vitreous Hf2Si2O5N2, reaction Hf-N + HF → Hf-F + H-N of one molecule with one Hf-N bond, final state, single site selected for low E_TS, initially d(Hf–N) = 2.21 Å, attacked Hf bonded to 3 O + 4 N, leaving N to 2 Si + 2 Hf at θ = 94°, 94°, 142° from this bond; r²SCAN+rVV10 (remark: a learned potential made the glass; other bonds change too; the molecule splits at another bond first; the attacked bond doesn't fully break); separation between the Hf under attack and the departing N 2.36 angstrom; r(Hf_attacked–F_molecule) 2.22 angstrom; F–H distance (F from the molecule, H the transferred atom) 2.25 angstrom; r(leaving N···transferred H) 1.03 angstrom